DFT results

## Sn<sub>2</sub>PaK<sub>3</sub>S<sub>6</sub> (C2/m, #12), Zr<sub>Pa</sub>, at the chemical potential limit most favorable to the defect
r2SCAN+rVV10 with HSE06 band edges results
formation energy with Fermi level at valence band top (charge +1): 1.63 eV
formation energy with Fermi level at valence band top (charge 0): 0.92 eV
formation energy with Fermi level at valence band top (charge -1): 0.94 eV

## wurtzite BeO (P63mc), Be vacancy, in the growth that favours it most
r2SCAN with HSE06 band edges results
remark: further charges may be stable
formation energy with Fermi level at valence band top (charge +3): 2.48 eV
formation energy with Fermi level at valence band top (charge -1): 5.94 eV
formation energy with Fermi level at valence band top (charge -2): 9.35 eV

## Ca<sub>5</sub>B<sub>3</sub>O<sub>9</sub>F (Cm, #8), La<sub>Ca</sub>, 4b site (0.23, 0.18, 0.64), under growth conditions most favorable to the defect
r2SCAN with HSE06 band edges results
remark: further charges may be stable
formation energy with Fermi level at valence band top (charge +1): -3.62 eV
formation energy with Fermi level at valence band top (charge -1): 7.38 eV

## ZnInAsTe (R3m), As vacancy, in the growth that favours it most
r2SCAN+rVV10 with HSE06 band edges results
remark: further charges may be stable
formation energy with Fermi level at valence band top (charge +3): 1.59 eV
formation energy with Fermi level at valence band top (charge +2): 2.03 eV
formation energy with Fermi level at valence band top (charge +1): 1.50 eV
formation energy with Fermi level at valence band top (charge 0): 2.26 eV
formation energy with Fermi level at valence band top (charge -1): 2.66 eV
formation energy with Fermi level at valence band top (charge -2): 4.20 eV

## MgTi<sub>2</sub>O<sub>10</sub>P<sub>2</sub> (P2<sub>1</sub>/c, #14), Al<sub>Mg</sub>, at the chemical potential limit most favorable to the defect
r2SCAN with HSE06 band edges results
remark: further charges may be stable
formation energy with Fermi level at valence band top (charge +1): -3.47 eV
formation energy with Fermi level at valence band top (charge 0): 0.39 eV

## devitrite (Ca<sub>3</sub>Na<sub>2</sub>Si<sub>6</sub>O<sub>16</sub>), F<sub>O</sub>, 2i site, fractional coordinates 0.12, 0.74, 0.86, growth regime where this defect forms most readily
r2SCAN with HSE06 band edges results
formation energy with Fermi level at valence band top (charge +1): -2.61 eV
formation energy with Fermi level at valence band top (charge 0): 2.19 eV
formation energy with Fermi level at valence band top (charge -1): 5.85 eV

## half-Heusler SnNiZr, As<sub>Sn</sub>, at the chemical potential limit most favorable to the defect
r2SCAN with HSE06 band edges results
remark: further charges may be stable
formation energy with Fermi level at valence band top (charge +1): -0.35 eV
formation energy with Fermi level at valence band top (charge 0): 0.22 eV

## ordered GaSb<sub>0.25</sub>As<sub>0.75</sub> (P-43m, #215), vanadium replacing Ga, at the chemical potential limit most favorable to the defect
r2SCAN+rVV10 with HSE06 band edges results
formation energy with Fermi level at valence band top (charge +1): 1.90 eV
formation energy with Fermi level at valence band top (charge 0): 1.38 eV
formation energy with Fermi level at valence band top (charge -1): 2.27 eV
formation energy with Fermi level at valence band top (charge -2): 3.96 eV

## cubic TiSrO<sub>3</sub>, N<sub>O</sub>, at the chemical potential limit most favorable to the defect
r2SCAN with HSE06 band edges results
remark: The perfect crystal gains by a distortion that a defect or a carrier set off in another calculation, so it is probably unstable at 0 K, and these numbers are for the undistorted form
formation energy with Fermi level at valence band top (charge +3): -2.11 eV
formation energy with Fermi level at valence band top (charge +2): -1.02 eV
formation energy with Fermi level at valence band top (charge 0): 2.14 eV
formation energy with Fermi level at valence band top (charge -1): 3.55 eV

## K<sub>8</sub>At<sub>5</sub>Br<sub>3</sub> (R-3m, #166), Ba<sub>K</sub>, growth environment most conducive to this defect, lattice site 6c (0, 0, 0.26)
r2SCAN+rVV10 with HSE06 band edges results
formation energy with Fermi level at valence band top (charge +1): -3.37 eV
formation energy with Fermi level at valence band top (charge 0): 0.49 eV

## MgNH (P6/m, #175), Zn<sub>Mg</sub>, Wyck. 6k, frac. coords. 0.13 0.72 0.5, μ<sub>i</sub> fixed by coexistence of the crystal's decomposition phases
r2SCAN with HSE06 band edges results
formation energy with Fermi level at valence band top (charge +3): 0.20 eV
formation energy with Fermi level at valence band top (charge +2): 0.48 eV
formation energy with Fermi level at valence band top (charge +1): 0.17 eV
formation energy with Fermi level at valence band top (charge 0): 0.78 eV

## SrThBr6 (Pmma), interstitial Br, in the growth that favours it most
r2SCAN+rVV10 with HSE06 band edges results
formation energy with Fermi level at valence band top (charge +1): 1.43 eV
formation energy with Fermi level at valence band top (charge 0): 3.19 eV
formation energy with Fermi level at valence band top (charge -1): 5.39 eV